DFT results

Formula	Space group	System	Method	Remark	Result
LiCuGa$_{2}$Se$_{2}$S$_{2}$	C2	-	PBEsol+D3(BJ)	-	calculated band gap 1.26 eV
WMo2CrC4	Amm2	-	r²SCAN	-	volume 9.9 Å³/atom
CaSb$_{2}$O$_{4}$	I4/mmm	-	SCAN	-	volume 14.9 Å³/atom
LaCmBr$_{3}$Cl$_{3}$	P$\bar{6}$	uniaxial [11$\bar{2}$0] strain of +1.5%	r2SCAN50	-	net magnetic moment 0.88 μB/atom
Li$_{2}$CaAsP	Fmm2	Fmm2 ordering	WC	doubtful: it includes the strain energy of another functional's geometry	formation energy -0.86 eV/atom
V$_{6}$Ru$_{7}$	R$\bar{3}$m	uniaxial [0001] strain of -0.75%	PET-OMat-S (machine-learned potential)	-	energy relative to the unstrained cell 0.418 meV/atom; uniaxial stress, positive in tension -1.248 GPa
Ru$_{5}$NiAl$_{6}$	Cmmm	-	rev-vdW-DF2	-	density of states within about 0.4 eV of the Fermi level 0.613 states/eV per atom
Sc$_{6}$CrIr$_{5}$	Immm	-	PET-OMat-S (machine-learned potential)	-	volume 17.0 Å³/atom
Cs$_{2}$HI	P4/mbm	+0.5% isotropic strain within the (001) plane	r²SCAN	-	volume 43.4 Å³/atom
CH3Cl	Cmc21	at 1.5 GPa	HSE06+D3	-	calculated band gap 7.31 eV
PdAgCuS4	Imma	-	r²SCAN	doubtful: two programs disagree under PBEsol	formation energy -0.16 eV/atom
zinc-blende mercury monoxide	-	-	WC	doubtful: it includes the strain energy of another functional's geometry	energy relative to the Pnma structure 155.9 meV/atom
Ge$_{6}$SnTe$_{8}$	R$\bar{3}$	+0.75% shear, axes [11$\bar{2}$0] and [0001]	r2SCAN+rVV10	-	mean distance to the nearest neighbour 2.733 Å; shortest distance from Sn to its first shell of neighbours 2.966 Å; longest distance from Sn to its first shell of neighbours 2.968 Å
AgCuBi2O2Se2	P-4m2	-	WC	-	calculated smallest direct gap 0.308 eV
Mg4Zn3O7	R-3m	-	rigid-ion Morse (force field)	-	bulk modulus 177 GPa
MnBi$_{2}$O$_{6}$	P$\bar{3}$1m	-	WC	-	net magnetic moment 0.31 μB/atom